Crystal; Space group; Method; net magnetization [Bohr magnetons per atom]
CeBC; Cmcm; r²SCAN; 0.0
Ruddlesden-Popper strontium orthostannate; I4/mmm, No. 139; r²SCAN; 0.0
AlPtNb; Imma, No. 74; r²SCAN; 0.0
LiTaB2O6; R-3, No. 148; r²SCAN; 0.0
HfPd5Mg6Br36; P321, No. 150; HSEsol; 0.0
PtSi2; Fm-3m, No. 225; PBEsol; 0.0
PtCs2Ge2; Cmcm, No. 63; r²SCAN+rVV10; 0.0
BaSc4Nb2Te4; P4/mmm; r²SCAN+rVV10; 0.0
WBa2O2N2; C2/m, No. 12; r²SCAN; 0.0
In11ZnN12; P31m, No. 157; r²SCAN; 0.0
CuAgSrGeS4; I-4, No. 82; HSE06+D3; 0.0
Bi2Pt2AuTe4; Pbca; r²SCAN+D4; 0.0